Compound & Space group & Case & Functional & Result \\
\hline
CuHg$_2$GaTeS$_3$ & P1, triclinic & - & r2SCAN meta-GGA & lattice constant a 5.824 Å; lattice constant b 5.852 Å; lattice constant c 6.936 Å; density 6.535 g/cm³; mean distance to the nearest neighbour 2.401 Å \\
Sr2ZnO2Br2 & C2/m & -0.5% biaxial strain in the (100) plane & r2SCAN meta-GGA & lattice constant a 11.52 Å; lattice constant b 3.996 Å; lattice constant c 7.824 Å; density 4.699 g/cm³; mean distance to the nearest neighbour 2.360 Å; shortest distance from O to its first shell of neighbours 1.792 Å \\